When CH$_{3}$NHC adsorbed on the Al/Co-terminated CoAl(110) surface is calculated with optB88-vdW//rev-vdW-DF2 (remark: the same calculation in rev-vdW-DF2 missed its lab check), the formation energy (against CH4(g), NH3(g) and H2(g)) is 1.35 eV.
When interstitial F in amorphous In-Zn oxide (In:Zn = 1:1) (at a site where it rests at charge -1 as a fluoride ion, with F bonded to In at 2.14 Å, In at 2.29 Å, Fermi level at the conduction band minimum, against ½F2) is calculated with HSE06 (relaxed in HSE06) (remark: a learned potential made the glass; not checked against measurements; one site in one model), the formation energy (charge -1) is -3.07 eV.
We ran r2SCAN+rVV10//rev-vdW-DF2 on atomic Rh adsorbed on Rh(211) precovered with 23.4 Si per nm² (1.07 nm² cell) (remark: the same calculation in rev-vdW-DF2 missed its lab check on clean surfaces; the surface itself rearranges; the layer rearranges into a lower form than its reference; an adsorbed state may be short-lived; the layer has a lower arrangement that the search missed; the slab's lower magnetic state isn't used) and found that its formation energy (against Rh(s)) is -1.54 eV and its change in adsorption energy from the clean surface (positive if weaker) is -1.94 eV.
When the cyclo-CCHCHCHCH adsorption structure on Mo(110) is calculated with optB88-vdW//rev-vdW-DF2 (remark: the same calculation in rev-vdW-DF2 missed its lab check), the formation energy (against CH4(g) and H2(g)) is 4.01 eV.
When CH3N(CH3)CHC(CH3)O adsorbed on Ni-terminated δ-Ni2Si(100) (axes b < a < c) is calculated with RPBE//rev-vdW-DF2 (remark: the same calculation in rev-vdW-DF2 missed its lab check), the formation energy (against CH4(g), H2O(g), NH3(g) and H2(g)) is 6.21 eV.
We ran RPBE//rev-vdW-DF2 on CH$_{3}$N adsorbed on the N/Ti-terminated TiN(100) surface (remark: the same calculation in rev-vdW-DF2 missed its lab check) and found that its formation energy (against CH4(g), NH3(g) and H2(g)) is 1.67 eV.
When single hydrogen atom at an oxygen vacancy site in amorphous In-Sn-Zn oxide, cation ratio In:Sn:Zn = 3:1:2 (mean over sites, Fermi level at the conduction band minimum, against ½O2 and ½H2) is calculated with HSE06 (remark: a learned potential made the glass; not checked against measurements; some of its traps are shallow in r2SCAN, and may ionise in a larger cell), the formation energy (charge -1) is 4.61 eV.
We ran HSE06 (relaxed in HSE06) on an interstitial N2 molecule in amorphous In-Ga-Zn oxide (In:Ga:Zn = 5:1:3) (at a site beside a void where it rests at charge 0 as an N2 molecule, with N bonded to Zn at 2.18 Å, and N bonded to In at 2.53 Å, Fermi level at the conduction band minimum, against N2 gas) (remark: a learned potential made the glass; not checked against measurements; without dispersion; one site in one model) and found that its formation energy (charge 0) is 1.80 eV.
When surface-bound CH$_{3}$C(C)CH$_{2}$ on aluminum-terminated Al$_{3}$Ti(110) is calculated with r2SCAN+rVV10//rev-vdW-DF2 (remark: the same calculation in rev-vdW-DF2 missed its lab check), the formation energy (against CH4(g) and H2(g)) is 4.34 eV.
We ran r2SCAN+rVV10//rev-vdW-DF2 on CH$_{2}$CH$_{2}$OH/Co(0001) (remark: the same calculation in rev-vdW-DF2 missed its lab check) and found that its formation energy (against CH4(g), H2O(g) and H2(g)) is 1.73 eV.
We ran r2SCAN on vacant O site near the boundary between non-crystalline HfO$_{2}$ and non-crystalline In$_{3}$GaZn$_{2}$O$_{8}$ (0.7 Å into the amorphous In3GaZn2O8 from interface 2, at a site bonded to 1 Hf + 3 In, Fermi level at the VBM of amorphous In3GaZn2O8, against O2 molecules) (remark: one site in one model; not checked against measurements) and found that its formation energy (charge +1) is 2.63 eV and its formation energy (charge 0) is 3.93 eV.
We ran r2SCAN on a C vacancy near the interface of SiO2 on 4H-SiC(11-20) (3.8 Å into the 4H-SiC from interface 1, at a site bonded to 4 Si, Fermi level at the VBM of 4H-SiC, against graphite) (remark: one site in one model; not checked against measurements) and found that its formation energy (charge +2) is 2.42 eV, its formation energy (charge +1) is 3.54 eV, its formation energy (charge 0) is 4.94 eV, its formation energy (charge -1) is 7.30 eV and its formation energy (charge -2) is 9.73 eV.
When F on O's site in amorphous InGaZnO4 of low density (5.53 g/cm³) (at an O site originally bonded to In at 2.13 Å, In at 2.16 Å, In at 2.22 Å, In at 2.34 Å, Fermi level at the conduction band minimum, against ½F2 and ½O2) is calculated with DD-PBE0 (remark: a learned potential made the glass; not checked against measurements; one site in one model), the formation energy (charge +1) is -0.22 eV.
We ran rev-vdW-DF2 on Si(CH$_{3}$)$_{2}$/Ru(0001) (remark: this method missed its lab check) and found that its formation energy (against CH4(g), SiH4(g) and H2(g)) is -1.03 eV.
When a substitutional fluorine impurity (F_O) in amorphous In-Ga-Zn-O of composition In:Ga:Zn = 1:3:2 (at an O site originally bonded to Ga at 1.82 Å, Ga at 1.88 Å, Zn at 1.94 Å, Fermi level at the conduction band minimum, against ½F2 and ½O2) is calculated with HSE06 (remark: a learned potential made the glass; not checked against measurements; one site in one model), the formation energy (charge +1) is -0.30 eV.
When interstitial O in amorphous In-Ga-Zn oxide (In:Ga:Zn = 3:1:1) (at a site where it rests at charge 0 as a peroxide ion, with O bonded to In at 2.16 Å, In at 2.19 Å, and O bonded to In at 2.16 Å, In at 2.19 Å, Zn at 2.48 Å, Fermi level at the conduction band minimum, against ½O2) is calculated with DD-PBE0 (remark: a learned potential made the glass; not checked against measurements, and a related check on crystals missed; one site in one model), the formation energy (charge 0) is 0.94 eV and the formation energy (charge -2) is -1.00 eV.